Simulation summary

amorphous In-Ga-Zn oxide (In:Ga:Zn = 2:1:2), O atom (bonded to 1 In, 1 Ga and 3 Zn; 3.37 Å from the defect) at an O vacancy (charge 0; the missing O was bonded to 1 In and 2 Ga; nearest metals Ga at 1.2 Å, In at 1.9 Å, Ga at 2.1 Å, Ga at 3.3 Å and Zn at 3.4 Å) by r2SCAN (remark: not checked against measurements; a learned potential made the glass; it may ionize in a larger cell; with the core hole its sign may differ) -> initial-state O 1s core-level binding energy shift relative to the O average in the defect-free film 0.07 eV, initial-state O 1s core-level binding energy shift relative to the same atom in the defect-free structure 0.05 eV
SiO₂/Si₀.₇₅Ge₀.₂₅(001) strained to Si, O atom (bonded to 2 Si at 1.61 to 1.68 Å with an angle of 150°; 2.5 Å from the defect's centre; 0.1 Å into the Si0.75Ge0.25 from the interface) at interstitial H (charge +1; 1.0 Å into the Si0.75Ge0.25 from the interface) in a stack by r2SCAN ΔSCF on HSE06 geometries (remark: atoms' shifts narrowly missed their lab check; one small model of the interface; the alloy is an ordered stand-in) -> ΔBE (O 1s, same atom, with defect minus without) 0.91 eV